First-principles data

[PBEsol+SOC] ZrFe4Pd (F-43m): total magnetic moment per atom = 1.43 Bohr magnetons per atom
[r²SCAN-L] SnNiF₆ (R3̄), -3% uniaxial strain along [0001], other dimensions held: total magnetic moment per atom = 0.25 Bohr magnetons per atom